DFT-r2SCAN gives RaGeN<sub>2</sub> in Cmce an E<sub>f</sub> of -0.59 eV/atom.

r2SCAN+U gives KCuPO<sub>4</sub>·H<sub>2</sub>O in P2<sub>1</sub>/c an E<sub>f</sub> of -1.80 eV/atom.

DFT-r2SCAN gives Sr3Zn9In2 in Immm an E<sub>f</sub> of -0.25 eV/atom.

DFT-r2SCAN gives Ga<sub>9</sub>Co<sub>2</sub>Sr in P6/mmm an E<sub>f</sub> of -0.31 eV/atom.

DFT-r2SCAN gives Al<sub>2</sub>Pd<sub>8</sub>S in C2/m an E<sub>f</sub> of -0.53 eV/atom.

r2SCAN+rVV10 predicts that C<sub>14</sub>H<sub>22</sub>O<sub>2</sub> in P2<sub>1</sub> has an E<sub>f</sub> of -0.23 eV/atom.

r2SCAN+rVV10 gives C<sub>13</sub>H<sub>14</sub>N<sub>6</sub>O<sub>3</sub> in P-1 an E<sub>f</sub> of -0.06 eV/atom.

r2SCAN+U predicts that TiPbLiF<sub>6</sub> in Cc has an E<sub>f</sub> of -3.20 eV/atom.

DFT-r2SCAN gives Pd<sub>20</sub>Ca<sub>3</sub>Si<sub>6</sub> in Fm-3m an E<sub>f</sub> of -0.75 eV/atom.

DFT-r2SCAN gives CrWHf in Imma an E<sub>f</sub> of -0.02 eV/atom.

DFT-r2SCAN predicts that ReLi<sub>3</sub>O<sub>4</sub> in P2/c has an E<sub>f</sub> of -2.03 eV/atom.

DFT-r2SCAN gives AuCu<sub>3</sub>La<sub>3</sub> in Imm2 an E<sub>f</sub> of -0.34 eV/atom.

DFT-r2SCAN predicts that Au<sub>5</sub>AgNb<sub>4</sub> in P4/mmm has an E<sub>f</sub> of -0.13 eV/atom.

DFT-r2SCAN gives ZnBaSi in Pmmm an E<sub>f</sub> of -0.43 eV/atom.

r2SCAN+U gives SnMn<sub>5</sub>O<sub>8</sub> in P1 an E<sub>f</sub> of -1.94 eV/atom.

DFT-r2SCAN predicts that Hf<sub>3</sub>As<sub>2</sub> in Pnma has an E<sub>f</sub> of -1.02 eV/atom.

r2SCAN+U+rVV10 predicts that Tl3WBr6 in P21/c has an E<sub>f</sub> of -0.83 eV/atom.

r2SCAN+U predicts that Fe<sub>2</sub>GdBa<sub>3</sub>O<sub>9</sub> in P3m1 has an E<sub>f</sub> of -2.52 eV/atom.

DFT-r2SCAN gives Ni3AuP8 in R-3 an E<sub>f</sub> of -0.31 eV/atom.

DFT-r2SCAN gives IrFe<sub>4</sub>Ti<sub>5</sub> in P4/mmm an E<sub>f</sub> of -0.39 eV/atom.

DFT-r2SCAN gives CsRb3Cd2Pb2 in Pm an E<sub>f</sub> of -0.27 eV/atom.

DFT-r2SCAN gives Ga<sub>2</sub>Pt<sub>9</sub>Mn in P4/mmm an E<sub>f</sub> of -0.47 eV/atom.

DFT-r2SCAN gives PaPd3K2S6 in #69 an E<sub>f</sub> of -1.17 eV/atom.

r2SCAN+rVV10 gives C<sub>11</sub>H<sub>17</sub>N<sub>5</sub>S<sub>2</sub> in P-1 an E<sub>f</sub> of -0.02 eV/atom.